First-principles data

* BGa₂N₃ (#44), neutral Vac_N center (next to 1 B), 30-atom cell: DFT (PBEsol) largest spin moment on one atom 0.195 μB
* IrTi₄Zr (#12), (100)-oriented surface, 4.0 Å film: r2SCAN meta-GGA density of states within about 0.2 eV of the Fermi level 1.412 states/eV per atom
* Fe7Si (I4/mmm), (100) surface, 3.9 Å film: HISS (remark: doubtful: the cells may be in different spin or electronic states, so their differences needn't come from the stated change) net moment 2.51 μB/atom
* Cu₂GeHgTe₄ (#31): PET-OMAD-S+D3(BJ) (machine-learned potential) bulk modulus 57 GPa
* Ru7Ni3 (P-6m2), Co substituting for Ru (site 2 of 4), 14.3% Co: r2SCAN meta-GGA lattice constant a 2.656 Å, lattice constant c 20.53 Å, mean distance from the doped site to its 12 nearest neighbours 2.606 Å, change in volume per atom -1.960 %
* Co₂NiRh (#139): DFT-LDA density of states within about 0.2 eV of the Fermi level 1.353 states/eV per atom, mean Fermi velocity 2.378 10⁵ m/s, spin polarisation near the Fermi level -48.89 %, largest spin moment on one atom 1.707 μB
* AlHf₃N (#63), Ag_Hf center (14-fold site), 1 in 18: r2SCAN+rVV10 substitution energy 2.93 eV
* Cd₅SSeTe₃ (#8): HSE06 hybrid DFT theoretical widest gap near the Fermi level 1.000 eV, theoretical gap between filled and empty levels 1.000 eV